## ZrSi2 in Fddd, No. 70, neutral interstitial N atom (N(i)), 36-atom supercell
r²SCAN results
electronic DOS in a window of about ±0.4 eV centered on the Fermi energy: 0.298 states/eV per atom

## MnTe in P63/mmc, No. 194, (11-20) face, film thickness 6.1 Å
LDA results
electronic DOS in a window of about ±0.4 eV centered on the Fermi energy: 1.223 states/eV per atom
spin polarization ratio near the Fermi energy: -44.23 %
maximum local spin moment: 2.609 μ_B

## TaInS2Se2 in P21/c, No. 14
rev-vdW-DF2 results
electronic DOS in a window of about ±0.4 eV centered on the Fermi energy: 0.334 states/eV per atom

## Sn2Mg2As3 in R3m, No. 160, neutral Mg antisite on the Sn site (Mg(Sn)) (6-fold site), 28-atom supercell
GGA-PBEsol results
electronic DOS in a window of about ±0.4 eV centered on the Fermi energy: 0.352 states/eV per atom

## delta-Ni2Al3, substitutional Ga on the Al site (Ga(Al)) (6-fold site), site fraction 1/18
LDA results
electronic DOS in a window of about ±0.4 eV centered on the Fermi energy: 0.290 states/eV per atom

## TaNb3O8 in Pmmm
optB86b-vdW results
electronic DOS in a window of about ±0.4 eV centered on the Fermi energy: 0.467 states/eV per atom

## C15 V2Zr, neutral vanadium vacancy (Vac(V)), 24-atom supercell
GGA-PBE results
electronic DOS in a window of about ±0.4 eV centered on the Fermi energy: 1.622 states/eV per atom

## In3Te4 in R-3m, No. 166, substitutional Se on the Te site (Se(Te)) (3-fold site), site fraction 1/16
r²SCAN results
electronic DOS in a window of about ±0.4 eV centered on the Fermi energy: 0.220 states/eV per atom

## ZrTa2Nb3N6 in Amm2, O substituting for N (next to 3 Nb, 2 Ta and 1 Zr), 16.7% O
LAK results
electronic DOS in a window of about ±0.4 eV centered on the Fermi energy: 0.171 states/eV per atom

## W2TaN3 in P-6m2, No. 187, neutral interstitial N (N(i)), 24-atom supercell
LDA results
electronic DOS in a window of about ±0.4 eV centered on the Fermi energy: 0.379 states/eV per atom

## YRu2Si2 in I4/mmm
SCAN results
electronic DOS in a window of about ±0.4 eV centered on the Fermi energy: 0.472 states/eV per atom

## GeCSi6 in R3, No. 146, substitutional Sb on the Ge site (Sb(Ge)), site fraction 1/4
r²SCAN results
remark: doubtful
electronic DOS in a window of about ±0.4 eV centered on the Fermi energy: 0.178 states/eV per atom

## NbZrHf4N6 in P3m1, No. 156, substitutional Pb on the Hf site (Pb(Hf)) (site 1 of 4), 25% Pb doping
GGA-PBE results
electronic DOS in a window of about ±0.4 eV centered on the Fermi energy: 0.292 states/eV per atom

## NiCoSi2As2 in R3m, No. 160, neutral As vacancy (V(As)) (next to 3 Co, 1 Ni and 6 Si), 24-atom supercell
GGA-PBE results
electronic DOS in a window of about ±0.4 eV centered on the Fermi energy: 0.491 states/eV per atom

## K in Im-3m, No. 229, Sr substitutional (Sr(K)), site fraction 1/32
rSCAN results
electronic DOS in a window of about ±0.4 eV centered on the Fermi energy: 0.776 states/eV per atom

## Sn2SiGe3 in P3m1
r2SCAN+SOC results
electronic DOS in a window of about ±0.4 eV centered on the Fermi energy: 0.054 states/eV per atom

## VWS2Te2 in P-6m2, No. 187, substitutional Cr on the vanadium site (Cr(V)), site fraction 1/4
PBE+D3(BJ) results
electronic DOS in a window of about ±0.4 eV centered on the Fermi energy: 0.411 states/eV per atom
spin polarization ratio near the Fermi energy: -29.43 %
total magnetization of the cell: 2.734 μ_B
maximum local spin moment: 1.207 μ_B

## RhIr3 in I4/mmm, No. 139, neutral Rh vacancy (V(Rh)), 32-atom supercell
GGA-PBE results
electronic DOS in a window of about ±0.4 eV centered on the Fermi energy: 1.023 states/eV per atom

## IrTiO4 in Cmmm, No. 65, substitutional In on the Ir site (In(Ir)), site fraction 1/4
r²SCAN results
electronic DOS in a window of about ±0.4 eV centered on the Fermi energy: 0.353 states/eV per atom

## TaAsCl in P-6m2, S substituting for Cl, 1 in 8
PBE+D3(BJ) results
electronic DOS in a window of about ±0.4 eV centered on the Fermi energy: 0.463 states/eV per atom

## quaternary Heusler AlCoFeV
r²SCAN results
electronic DOS in a window of about ±0.4 eV centered on the Fermi energy: 0.549 states/eV per atom
spin polarization ratio near the Fermi energy: 76.63 %
maximum local spin moment: 0.818 μ_B

## NiIrCoRuSi8 in P2/m, No. 10
r²SCAN results
electronic DOS in a window of about ±0.4 eV centered on the Fermi energy: 0.325 states/eV per atom

## MoVS4 in P-6m2, P substituting for S (next to 3 Mo), 1 in 16
r2SCAN+D3(BJ) results
electronic DOS in a window of about ±0.4 eV centered on the Fermi energy: 0.291 states/eV per atom
spin polarization ratio near the Fermi energy: -27.94 %
total magnetization of the cell: 3.673 μ_B
maximum local spin moment: 0.856 μ_B

## SnSi4CGe4 in Cm
BLYP results
electronic DOS in a window of about ±0.4 eV centered on the Fermi energy: 0.101 states/eV per atom

## epsilon-Fe3N, substitutional B on the N site (B(N)), 16.7% B doping
GGA-PBE results
electronic DOS in a window of about ±0.4 eV centered on the Fermi energy: 0.835 states/eV per atom
spin polarization ratio near the Fermi energy: -38.37 %
total magnetization of the cell: 37.25 μ_B
maximum local spin moment: 2.195 μ_B

## W2CuAl5 in Cmmm, under +1.6% of biaxial strain in the (110) plane
r²SCAN results
electronic DOS in a window of about ±0.4 eV centered on the Fermi energy: 0.130 states/eV per atom

## Pd5Ti3 in P4/mmm, No. 123, substitutional Sc on the Ti site (Sc(Ti)) (next to 10 Pd and 4 Ti), site fraction 1/12
AM05 results
electronic DOS in a window of about ±0.4 eV centered on the Fermi energy: 0.786 states/eV per atom

## rhombohedral Sb in R-3m, No. 166, Si substitutional (Si(Sb)), site fraction 1/32
r²SCAN results
electronic DOS in a window of about ±0.4 eV centered on the Fermi energy: 0.177 states/eV per atom

## GaCr2AuO4 in C2/m, No. 12, substitutional Rh on the Cr site (Rh(Cr)), ε_biaxial = -1%, strain plane (001) in the ordered-cell basis, Rh doping level 25%
r²SCAN results
remark: not the ground state
electronic DOS in a window of about ±0.4 eV centered on the Fermi energy: 0.115 states/eV per atom
spin polarization ratio near the Fermi energy: 17.49 %
total magnetization of the cell: 8.824 μ_B
maximum local spin moment: 2.359 μ_B

## Pd in Fm-3m, neutral H interstitial, 27-atom cell
GGA-PBEsol results
remark: doubtful
electronic DOS in a window of about ±0.4 eV centered on the Fermi energy: 1.488 states/eV per atom

## BiMgYSb in P4/nmm, No. 129
GGA-PBE results
remark: doubtful
electronic DOS in a window of about ±0.4 eV centered on the Fermi energy: 0.484 states/eV per atom

## HfTiIr2Si4 in Pm, under +2% of biaxial strain in the (001) plane (on the ordered crystal's own axes)
r²SCAN results
electronic DOS in a window of about ±0.4 eV centered on the Fermi energy: 0.478 states/eV per atom